compound; case; method; remark; combined contribution of all bismuth atoms to the net spin magnetisation [electrons]; combined contribution of all oxygen atoms to the net spin magnetisation [electrons]; combined contribution of all zirconium atoms to the net spin magnetisation [electrons]
monoclinic ZrO2; bismuth-for-zirconium substitution, q = 0, S = 1/2, approximately C1 symmetry; hybrid DFT (HSE06); this charge is never the stable one; 0.23; 0.75; 0.02